We ran GAM on the CaB₂C₂ (100) surface (space group #140) (film thickness 10.7 Å) and found that its γ_surf is 1.89 J/m².